Calculated properties

Within HSE06 on r2SCAN geometries, a Ga atom (bonded to 5 O; 2.62 Å from the defect) at an O vacancy holding one H (charge -1; as H on metal; the missing O was bonded to 2 In and 1 Ga; nearest metals In at 1.9 Å, In at 1.9 Å, Ga at 1.9 Å, In at 3.3 Å and Ga at 3.5 Å) in In-Ga-O in the amorphous phase (In:Ga at. ratio 1:2) (remark: such values missed their lab check; a learned potential made the glass; metals trap two of the electrons, and in HSE06 such forms are almost never as stable as charge +1; the sign means little, as η is near 1) is found to have a ⁷¹Ga quadrupolar coupling constant C_Q of -22.8 MHz.
Within r2SCAN+rVV10, an O vacancy near the interface of SiO2 on relaxed Si0.5Ge0.5(001) (0.1 Å into the Si0.5Ge0.5 from interface 1, total charge 0, reaction: Si-Si + H2 → Si-H + H-Si) (remark: one path at one site in one model; not checked against measurements) is found to have an ETS relative to neutral site + H2(g) of 2.11 eV and an energy of the final state with respect to the neutral site plus free H2 of 0.40 eV.
The Ge–Ge complex (GeLa–GeLa) in A-type La2O3 (charge -1, spin 1/2, about C1 symmetry, nucleus: Ge with 3 O at 1.93 to 1.97 Å, part of the defect, 4.18 Å from the atom with the most spin) was studied in r2SCAN on HSE06 geometries (remark: this charge is never the stable one; the isotropic part lacks core polarization), where its isotropic ⁷³Ge hyperfine constant equals 0.39 MHz and its uniaxial part (A∥ − A_iso)/2 of the Ge-73 hyperfine tensor equals -0.05 MHz.
the loss of H⁺ from the neutral complex [Au(HSO4)(H2O)] to give [Au(SO4)(H2O)]⁻ in water (ligand, in any protonation state: sulfate) was studied in LC-ωPBE-D3(BJ)/SMD//B3LYP-D4 with no outer waters and a literature proton hydration energy (remark: the same calculation in ωB97M-V/SMD missed its lab check; the method's mean absolute error on like measurements is 4.1 log units), where its −log₁₀ Ka (T = 25 °C) equals -0.8.
Within DD-r2SCAN, the C–Sn complex (CO–SnHf) in monoclinic HfO2 (P2_1/c) (at the O site with 4 Hf neighbors (average distance 2.20 Å), spin moment 1 μB in the -1 charge state and 0 μB in the -2 charge state) (remark: one charge is never the lowest (negative U); such values missed their lab check) is found to have an Eem for electron capture at q = -1 (vertical, if radiative) of 1.99 eV and a vertical optical ionization energy, electron to the conduction band, initial charge state -2 of 4.02 eV.
The Au–Li complex (Au_Si–Li_i) in diamond cubic Si (Fd-3m) (charge -1, spin 1/2, about C1 symmetry, nucleus: Au with 4 Si at 2.35 to 2.44 Å and 1 Li at 2.44 Å, part of the defect, 2.44 Å from the atom with the most spin) was studied in DD-PBE0 on HSE06 geometries, where its spin density integrated over the atom's Voronoi cell equals 0.176 electrons.
Within RPBE on r2SCAN geometries, vacancy-mediated migration of Mg in Ti3SiC2 (P6_3/mmc) (replacing silicon, with a silicon-site vacancy as its partner) (remark: the same calculation in r2SCAN missed its lab check; diffusion in real samples may be far faster) is found to have a diffusion activation energy at the equilibrium vacancy concentration, bulk Si reference of 3.09 eV.
Within HISS + transition-state theory with r2SCAN prefactors, an O vacancy in amorphous InGaZnO4 of low density (4.75 g/cm³) (168-atom sample no. 8) (remark: a learned potential made the glass; not checked against measurements; corrected for the glass's own relaxation; a lower path may be missing) is found to have an Arrhenius pre-exponential of the diffusivity as log10(D0 in cm²/s), q = +2, T = 100–400 °C of -2.6.
Within r2SCAN molecular dynamics, the recoil ejection of Si from the surface of β-Si3N4 (10-10), starting from the bare surface, with 3 O in place of 2 N at 3.0 per nm² (θ = 0° kick along the outward normal to Si, 21.42 eV, anchored by 2 Si-N and 2 Si-O bonds, 0.88 Å below the highest atom, 1.32 nm² cell, 0 K, single trajectory) is found to have a spin moment inside the atomic spheres of the silicon at 41.48 fs of 0.26 μ_B, a spin moment inside the atomic spheres of the silicon at 52.23 fs of 0.35 μ_B, a spin moment inside the atomic spheres of the silicon at 64.78 fs of 0.41 μ_B, a spin moment inside the atomic spheres of the silicon at 81.27 fs of 0.47 μ_B and a spin moment inside the atomic spheres of the silicon at 99.15 fs of 0.52 μ_B.
Within DFT-HSE06, the Ti–Y complex (TiHf–YHf) in zircon-type HfSiO4 (charge 0, spin 1/2, about C1 symmetry, nucleus: Y with 8 O at 2.20 to 2.43 Å, part of the defect, 2.33 Å from the atom with the most spin) (remark: the isotropic part lacks core polarization) is found to have a ⁸⁹Y hyperfine A-tensor eigenvalue of smallest magnitude of 0.28 MHz, a ⁸⁹Y principal hyperfine coupling constant (intermediate in magnitude) of 1.72 MHz and a largest-magnitude principal value of the ⁸⁹Y hyperfine tensor of 1.79 MHz.
Within HISS, Pd on Sn's site in rutile SnO2 (P42/mnm) (net spin 0 μB at charge 0 and 1 μB at charge -1) is found to have a mass-weighted atomic displacement between the relaxed 0 and -1 charge states of 1.68 amu^½ Å and a maximum atomic displacement between charge states 0 and -1 of 0.20 Å.
gaseous SbCl3(thf) (name: trichloro(tetrahydrofuran)antimony) was studied in binary-encounter-Bethe (BEB) theory on G0W0 levels//ωB97X-D3(BJ) (remark: not checked against measurements), where its Maxwellian-averaged ionization rate coefficient at an electron temperature of 2 eV equals 5.7e-16 m³/s, its Maxwellian-averaged ionization rate coefficient at an electron temperature of 3 eV equals 5.2e-15 m³/s, its Maxwellian-averaged ionization rate coefficient at an electron temperature of 5 eV equals 3.6e-14 m³/s and its Maxwellian-averaged ionization rate coefficient at an electron temperature of 10 eV equals 1.9e-13 m³/s.
Within r2SCAN+rVV10, the reaction Ge-Ge + CH3OH → Ge-OCH3 + H-Ge of one molecule with one Ge-Ge bond in GeSe in non-crystalline form (search over bonds of this kind, lowest result) (remark: this method missed its lab check on reaction energies; a learned potential made the glass) is found to have an energy of reaction from the separated gas molecule and glass, negative when energetically favored of 0.59 eV.
the aqueous oxidation of the Si-Si bond of SiF3-SiH2CH3 (a cluster model of carbon-doped silicon) by H2O2 (3 additional explicit water molecules, 1 M etchant, stepwise oxidation) was studied in r2SCAN-D4/SMD//B3LYP-D4 (remark: this method missed its lab check), where its Gibbs free energy of association of the separated reactants into the reactant complex at 25 °C equals 25.5 kJ mol⁻¹, its ΔG(INT) vs. separated reactants (adduct, 25 °C) equals 24.5 kJ mol⁻¹, its relative Gibbs energy of TS2 at 25 °C (forming Si-O, breaking Si-Si and O-O, transferring H, separated reactants = 0) equals 22.6 kJ mol⁻¹ and its ΔG(separated reactants → product complex) at 25 °C equals -534.1 kJ mol⁻¹.
The etch step (*O)3Si(OH) + H2O(g) + H2O(g) → (*O)2Si(OH)2 + *OH + H2O(g) (H2O breaking the Si-O back bond, with a second H2O as the proton's relay) on α-cristobalite SiO2(101) with 4.9 × 10¹⁴ NH2 cm⁻² (periodic slab with a lateral area of 1.63 nm²) was studied in HSE06-D3(BJ)//r2SCAN+rVV10 with a CCSD(T) cluster correction (remark: not checked against measurements; a better way to the gas may need less; the surface is metastable, as it has a lower form), where its desorption energy of the gas-phase product equals 0.34 eV.
Within r2SCAN ΔSCF on r2SCAN+rVV10 geometries, an O atom (in ClMoO2; bonded to Mo, and to 2 Co of the surface) of the adsorbed product of the step MoO2Cl2 → MoO2Cl* + Cl* on Co(0001) (clean surface) (surface coverage 1.19 nm⁻²) (remark: not checked against measurements; the product may have lower forms) is found to have an O 1s BE shift (after adding the work function of the surface without adsorbates, reference: O attached to Mo in MoO2Cl2 vapor) of -3.06 eV, an O 1s BE shift, initial-state part (adsorbate-free surface WF added, reference: O bonded to Mo in gas-phase MoO2Cl2) of -0.05 eV and an O 1s BE shift due to final-state effects, referenced to O bound to Mo in MoO2Cl2 vapor (WF of the adsorbate-free surface added to the BE) of -3.01 eV.
Within DFT-HSE06, the Ga–N complex (GaAl–NO) in corundum (Al2O3) (charge +2, spin 1/2, about C1 symmetry, nucleus: Ga with 5 O at 1.82 to 2.13 Å, part of the defect, 2.64 Å from the atom with the most spin) is found to have a CQ(⁶⁹Ga) of 31.6 MHz, an asymmetry of the EFG tensor of 0.27, a spin density integrated over the atom's Voronoi cell of 0.004 electrons, a site-projected net spin of s character (PAW sphere) of -0.002 electrons, a p-projected spin magnetization within the atom's PAW sphere of -0.003 electrons and a d-projected spin magnetization within the atom's PAW sphere of 0.004 electrons.
Re on Zn's site in wurtzite ZnO (P63mc) (charge +3, spin 1, about C3v symmetry, nucleus: O with 1 Re at 2.00 Å and 3 Zn at 2.09 Å, 2.0 Å from the atom with the most spin) was studied in DFT-HSE06, where its isotropic hyperfine interaction with the oxygen-17 nucleus equals -3.59 MHz, its electron–nuclear dipolar coupling constant T for ¹⁷O (A∥ = A_iso + 2T) equals 5.36 MHz, its ¹⁷O quadrupolar coupling constant CQ equals -2.67 MHz, its asymmetry of the EFG tensor equals 0.00, its spin density integrated over the atom's Voronoi cell equals 0.122 electrons and its site-projected net spin of s character (PAW sphere) equals 0.001 electrons.
The reaction H(surface) + HCl(g) → Cl(surface) + H2(g) on diamond(111), with one H on each top C atom, after replacing 18.3 H per nm² by Cl (lateral cell area of 0.88 nm²) was studied in RPBE//r2SCAN+rVV10 (remark: r2SCAN+rVV10 missed its lab check on metals; a rebuilt layer, which a real surface needn't reach), where its mean ΔE_rxn from zero up to this coverage equals 2.10 eV and its avg. reaction energy, initial coverage 13.7 nm⁻², final coverage as stated equals 0.90 eV.
Within optB88-vdW//rev-vdW-DF2, the surface reaction MoF5* → MoF4* + F* on silicon-terminated tetragonal MoSi2(112) precovered with 3.2 N(CH3)2/nm² (simulation cell of 1.24 nm² in the surface plane) (remark: the same calculation in rev-vdW-DF2 missed its lab check on clean surfaces' barriers; an adsorbed state may be short-lived; it may split as it lands; no saddle, as the path falls straight to the products; further bonds break past the saddle) is found to have a forward barrier on the proposed reaction coordinate, measured from the adsorbed reactant of 0.19 eV.
Within RPBE//rev-vdW-DF2, the reaction SiHCl3* → SiHCl2* + Cl* on Si-terminated PtSi(011) (axes b < a < c) precovered with 6.3 Cl per nm² (simulation cell of 1.58 nm² in the surface plane) (remark: the barrier may be too high, as the path starts above the reactants' lowest state; the surface itself rearranges; the reactant is unbound in this method, so this means little) is found to have an activation barrier relative to the adsorbed reactant of 3.36 eV.
The Be–Si complex (BeGa–SiGa) in alpha-GaN (most favourable atomic arrangement for each defect charge) was studied in DFT-HSE06 (remark: not checked against measurements), where its lowest eigenvalue of the elastic dipole tensor in charge state 0 (positive for lattice expansion) equals -16.4 eV, its P2 (q = 0), elastic dipole tensor eigenvalue with P1 ≤ P2 ≤ P3 (positive for expansion) equals -15.9 eV and its maximum eigenvalue of the elastic dipole tensor Pij for q = 0 (positive = expansive) equals -14.2 eV.
wz-GaN with a cation-site Cr concentration of 4.17% (stress-free, single Ga46Cr2N48 special quasirandom structure, collective polarization reversal through the hexagonal-BN-like intermediate) was studied in HSE06 on r2SCAN+rVV10 geometries (remark: not checked against measurements), where its transition-state energy for polarization switching, relative to the initial polar state equals 447.7 meV per formula unit.
Within DFT-r2SCAN, an O atom (neighbours Ga at 1.86 Å (which has 4 O), Ga at 1.89 Å (3 O), Zn at 1.98 Å (4 O); 3.79 Å from the defect) at an O vacancy holding one H (charge 0; as H on metal; the missing O was bonded to 2 Ga and 1 Zn; nearest metals Ga at 1.8 Å, Ga at 1.9 Å, Zn at 3.3 Å, Ga at 3.3 Å and Ga at 3.3 Å) in Ga-Zn-O in the amorphous phase (Ga:Zn at. ratio 2:1) (remark: not checked against measurements; a learned potential made the glass; the structure isn't a minimum in HSE06; it may ionize in a larger cell; this form is never the stable one in HSE06) is found to have a ¹⁷O Fermi contact term of -96.0 MHz, an oxygen-17 principal hyperfine parameter A of smallest magnitude of -85.0 MHz, a ¹⁷O hyperfine coupling Ayy (intermediate-magnitude principal value) of -85.0 MHz and a largest-magnitude principal component of the oxygen-17 hyperfine interaction of -118 MHz.
O on P's site next to a vacancy of Ga in zinc-blende GaP (F-43m) (charge 0, spin 1, about C3v symmetry, nucleus: P with 4 Ga at 2.36 to 2.37 Å, 3.91 Å from the atom with the most spin, mean of 3 alike) was studied in DFT-HSE06 (remark: the isotropic part lacks core polarization), where its ³¹P HFC Axx (principal value of smallest magnitude) equals 4.19 MHz, its ³¹P hyperfine parameter Ayy (principal value of intermediate magnitude) equals 4.43 MHz and its ³¹P A-tensor principal component of greatest magnitude equals 23.5 MHz.
The C–H complex (C_Si–H_i) in zincblende SiC (3C polytype, charge 0, C3v symmetry, atom: the defect's C, with 3 C and 1 H as neighbours) was studied in DFT-r2SCAN, where its Einstein wavenumber ν̃_E in the stiffest direction with the remaining atoms held fixed equals 766 cm^-1, its middle principal Einstein frequency of the atom with the rest of the lattice held fixed equals 764 cm^-1 and its lowest principal Einstein frequency of the atom with the rest of the lattice held fixed equals 503 cm^-1.
Br bound to the N vacancy in TaN (tantalum nitride) (P-6m2) was studied in DFT-r2SCAN (remark: not checked against measurements; the small cell strains the interstitial, raising its energy), where its common logarithm of the vacancy content per matrix atom that puts half of the Br in Br–vacancy complexes at 100 °C equals -114.8, its common logarithm of the vacancy content per matrix atom that puts half of the Br in Br–vacancy complexes at 400 °C equals -63.4 and its common logarithm of the vacancy content per matrix atom that puts half of the Br in Br–vacancy complexes at 800 °C equals -39.6.
Within HSE06//r2SCAN+rVV10, the removal of one surface atom as In(g) on adsorbate-free In0.5Ga0.5As(110) (lateral cell area of 1.46 nm²) (remark: not checked against measurements; an upper bound; the alloy is an ordered stand-in) is found to have an E_rem, lowest value among the sites found, any ligands sourced from the surface of 4.22 eV.
the reaction BH3* + F* → BH2* + HF* on Ir(211) precovered with 12.8 F per nm² (1.09 nm² cell) was studied in RPBE//rev-vdW-DF2 (remark: a bond is so stretched that an adsorbate may be little more than its pieces; the layer rearranges into a higher form than its reference, and a lower one may exist; an adsorbed state may be short-lived), where its Ea,rev (from separately adsorbed products) equals 1.89 eV.
non-polar orthorhombic (Pbcn) HfO2 with Al on 9.38% of the cation sites and V on 9.38% of the cation sites (stress-free, one quasi-random Hf26Al3V3O64 cell) was studied in HSE06 on r2SCAN+rVV10 geometries (remark: not checked against measurements), where its calculated Eg (counting any defect levels) equals 3.43 eV.
the gas-phase protolysis Ti(CH3)2Cp2 + N2H4 → Ti(NH2NH)(CH3)Cp2 + CH4 was studied in transition-state theory with Eckart tunneling on PBE0-D3(BJ)//ωB97X-D3(BJ) (remark: the same calculation in ωB97M-V missed its lab check on rates), where its log10 rate constant (cm3 molecule-1 s-1, 100 °C, high-P limit) equals -28.1, its log10 rate constant (cm3 molecule-1 s-1, 200 °C, high-P limit) equals -25.5, its log10 rate constant (cm3 molecule-1 s-1, 300 °C, high-P limit) equals -23.7 and its log10 rate constant (cm3 molecule-1 s-1, 400 °C, high-P limit) equals -22.4.
the transition state in the aqueous oxidation of the Ge-H bond of Ge(GeH3)3-H (a cluster model of germanium) by H2O2 with NH3 (3 further explicit waters, etchant at 1 mol/L, its parts already together, one-step oxidation; at this point: Ge-O forms, H-O forms, Ge-H breaks, O-O breaks and H transfer) was studied in B3LYP-D4/C-PCM, where its Ge–H distance to the leaving group equals 1.648 Å, its magnitude of the imaginary wavenumber equals 768 cm^-1, its incipient Ge–O bond length equals 2.852 Å and its bond angle between the attacking and departing groups equals 14 deg.